Computed values

Compound; Case; Theory; Remark; Result
gaseous NiOI; name: iodooxonickel; PBE0-D3(BJ)//ωB97X-D3(BJ); not checked against measurements; adiabatic electron affinity 3.25 eV
gaseous SiHF3; name: trifluorosilane; PBE0-D3(BJ)//ωB97X-D3(BJ); "this method's mean absolute error is over its lab check's limit; the ion is at best metastable"; adiabatic electron affinity -0.59 eV
gaseous ZrCp(NH2); name: amido(cyclopentadienyl)zirconium; r2SCAN-D4//ωB97X-D3(BJ); "not checked against measurements; a ground state's spin is unsure"; "adiabatic electron affinity 0.35 eV; anion vertical electron detachment energy (VEDE) 0.35 eV"
gaseous NbBr5; name: niobium pentabromide; ωB97M-V//ωB97X-D3(BJ); "not checked against measurements; far from the other functionals"; "adiabatic electron affinity 3.62 eV; anion vertical electron detachment energy (VEDE) 3.74 eV"
gaseous SiFClBr2; name: dibromochlorofluorosilane; ωB97M-V//ωB97X-D3(BJ); not checked against measurements; "adiabatic electron affinity 0.98 eV; anion vertical electron detachment energy (VEDE) 2.84 eV"
gaseous SiMe3I; name: iodotrimethylsilane; B2GP-PLYP-D3(BJ)//ωB97X-D3(BJ); "not checked against measurements; the ion is at best metastable; a dipole-bound anion wouldn't show in this basis"; adiabatic electron affinity (optimised anion fragmented but still loosely held together) -0.23 eV
gaseous SiH2(nPr); name: dihydrido(propyl)silicon; B2GP-PLYP-D3(BJ)//ωB97X-D3(BJ); -; adiabatic electron affinity 1.11 eV
gaseous GeH3(OH); name: hydroxygermane; ωB97M-V//ωB97X-D3(BJ); "not checked against measurements; the ion is at best metastable"; "adiabatic electron affinity -0.72 eV; anion vertical electron detachment energy (VEDE) 0.69 eV"
gaseous InH(iPr); name: hydrido(isopropyl)indium; ωB97M-V//ωB97X-D3(BJ); not checked against measurements; adiabatic electron affinity 1.33 eV
gaseous ReI5; name: rhenium pentaiodide; ωB97M-V//ωB97X-D3(BJ); "not checked against measurements; far from the other functionals"; adiabatic electron affinity 4.09 eV
gaseous TaF3(NHMe); name: trifluoro(methylamido)tantalum; ωB97M-V//ωB97X-D3(BJ); not checked against measurements; adiabatic electron affinity 1.48 eV
gaseous HCl; name: hydrogen chloride; ωB97M-V//ωB97X-D3(BJ); "not checked against measurements; the ion is at best metastable"; "adiabatic electron affinity (optimised anion fragmented but still loosely held together) -0.62 eV; VDE (anion optimizes to a loose complex of fragments) 2.23 eV"
gaseous SnH3(NH2); name: amidotrihydridotin; B2GP-PLYP-D3(BJ)//ωB97X-D3(BJ); "not checked against measurements; the ion is at best metastable"; "adiabatic electron affinity -0.36 eV; anion vertical electron detachment energy (VEDE) 0.88 eV"
gaseous AsH(NCO); name: hydrido(isocyanato)arsenic; ωB97M-V//ωB97X-D3(BJ); not checked against measurements; adiabatic electron affinity 1.65 eV
gaseous GaMe2(NEt2); name: (diethylamido)dimethylgallium; r2SCAN-D4//ωB97X-D3(BJ); "not checked against measurements; the ion is at best metastable"; "adiabatic electron affinity -0.08 eV; anion vertical electron detachment energy (VEDE) 0.65 eV"
gaseous CoH(CO)3; name: tricarbonylhydridocobalt; B2GP-PLYP-D3(BJ)//ωB97X-D3(BJ); "not checked against measurements; the double hybrid and the other functionals disagree; spin-contaminated"; "adiabatic electron affinity 0.69 eV; anion vertical electron detachment energy (VEDE) 1.29 eV"
gaseous SiH3Cl; name: chlorosilane; ωB97M-V//ωB97X-D3(BJ); the ion is at best metastable; adiabatic electron affinity -0.35 eV
gaseous ZrBr3; name: zirconium tribromide; B2GP-PLYP-D3(BJ)//ωB97X-D3(BJ); "not checked against measurements; a ground state's spin is unsure"; "adiabatic electron affinity 1.41 eV; anion vertical electron detachment energy (VEDE) 1.67 eV"
gaseous TiCpF; name: (cyclopentadienyl)fluorotitanium; B2GP-PLYP-D3(BJ)//ωB97X-D3(BJ); "not checked against measurements; a ground state's spin is unsure"; "adiabatic electron affinity 0.30 eV; anion vertical electron detachment energy (VEDE) 0.30 eV"
gaseous CH2FCHCH; -; ωB97M-V//ωB97X-D3(BJ); not checked against measurements; adiabatic electron affinity 1.25 eV
gaseous SeHCl; name: chlorohydridoselenium; ωB97M-V//ωB97X-D3(BJ); -; adiabatic electron affinity 1.69 eV
gaseous TiF2Cl; name: chlorodifluorotitanium; CCSD(T)//ωB97X-D3(BJ); "not checked against measurements; a ground state's spin is unsure"; "adiabatic electron affinity 1.33 eV; anion vertical electron detachment energy (VEDE) 1.84 eV"
gaseous SiF2(NH3); name: amminedifluorosilicon; B2GP-PLYP-D3(BJ)//ωB97X-D3(BJ); "not checked against measurements; the ion is at best metastable; a dipole-bound anion wouldn't show in this basis"; adiabatic electron affinity (optimised anion fragmented but still loosely held together) -0.12 eV
gaseous Zr(OiPr)4; name: tetraisopropoxozirconium; r2SCAN-D4//ωB97X-D3(BJ); "not checked against measurements; the ion is at best metastable"; "adiabatic electron affinity -0.29 eV; anion vertical electron detachment energy (VEDE) 1.15 eV"
gaseous ZrCp2Cl; name: chlorobis(cyclopentadienyl)zirconium; ωB97M-V//ωB97X-D3(BJ); "not checked against measurements; a ground state's spin is unsure"; "adiabatic electron affinity 0.48 eV; anion vertical electron detachment energy (VEDE) 0.58 eV"
gaseous PH2(SMe); name: (methanethiolato)phosphine; PBE0-D3(BJ)//ωB97X-D3(BJ); "not checked against measurements; the ion is at best metastable"; "adiabatic electron affinity -0.13 eV; anion vertical electron detachment energy (VEDE) 1.24 eV"
gaseous NiF; name: nickel monofluoride; B2GP-PLYP-D3(BJ)//ωB97X-D3(BJ); "not checked against measurements; a ground state's spin is unsure"; adiabatic electron affinity 0.96 eV
gaseous HNCO; name: isocyanic acid; B2GP-PLYP-D3(BJ)//ωB97X-D3(BJ); the ion is at best metastable; adiabatic electron affinity -0.57 eV
gaseous CHCl=CHCl; name: (Z)-1,2-dichloroethylene; CCSD(T)//ωB97X-D3(BJ); not checked against measurements; "adiabatic EA with a considerably stretched optimized anion 0.03 eV; vertical detachment energy of the anion (strongly elongated geometry) 2.48 eV"
gaseous Cu(acac)(OH2); name: (acetylacetonato)(aqua)copper; r2SCAN-D4//ωB97X-D3(BJ); not checked against measurements; "adiabatic electron affinity (optimised anion fragmented but still loosely held together) 0.23 eV; VDE (anion optimizes to a loose complex of fragments) 1.56 eV"
gaseous CH2CHCH2CH2CH2; -; ωB97M-V//ωB97X-D3(BJ); not checked against measurements; adiabatic electron affinity 0.10 eV
gaseous Ir(CO)(py); name: carbonyl(pyridine)iridium; ωB97M-V//ωB97X-D3(BJ); "not checked against measurements; a ground state's spin is unsure; spin-contaminated"; adiabatic electron affinity 0.79 eV